Ru(0001) surface with a monolayer of hydrogen adsorbed at fcc hollow sites, surface Ru atom (bonded to 3 H and 9 Ru, and to Si of the adsorbate; 0.3 Å above the adsorbate-free surface's top heavy atom; one of 2 alike) beside reacted SiH2(NEt2)2 (turned into C8H23N2Si (with H from the slab, on Ru)), 0.63 nm⁻² coverage / PBEsol ΔSCF on r2SCAN+rVV10 geometries (remark: its lab check passed, but had no case like this; other products may be lower) / Ru 3d5/2 core-level binding energy (CLBE, Fermi-level reference, aligned to one measured peak): 279.93 eV / Ru 3d5/2 binding energy shift relative to the substrate peak: -0.06 eV